Calculated properties

1. ZnAl2O4 [Cmcm, orthorhombic]: SevenNet-0+D3(BJ) (machine-learned potential) elastic Debye temperature 599.7 K
2. MgNbZn2 [P4/mmm, tetragonal]: PBEsol elastic Debye temperature 381.0 K
3. Al7P4As3 [R3, rhombohedral]: r2SCAN elastic Debye temperature 484.2 K
4. CsAcTe2 [R-3m, rhombohedral]: PBEsol elastic Debye temperature 143.1 K